Simulation summary

La3SnO (space group Pm-3m) was studied in LDA (remark: without LO-TO splitting), where its highest zone-center phonon frequency equals 378 cm⁻¹.
Bi2Ag2RbCs3 (space group Pm, #6) was studied in PET-OMat-S+D3(BJ) (machine-learned potential) (remark: without LO-TO splitting), where its highest zone-center phonon frequency equals 160 cm⁻¹.
Within r2SCAN+D3(BJ), TaSn3S4Se4 (space group P3m1) (remark: without LO-TO splitting) is found to have a highest zone-center phonon frequency of 368 cm⁻¹.
Within HSE06, Cd2MnS3 (space group P63mc) (+1% biaxial strain in the (11-20) plane) (remark: not the ground state; without LO-TO splitting) is found to have a highest zone-center phonon frequency of 321 cm⁻¹.